First-principles data

Calculations on Nb substituting for Ti in ZrTiSi2O8 (space group Cm) (1 in 4) with GGA-PBEsol yield a M_tot per cell of 1 μB and a maximum local spin moment of 0.222 μB.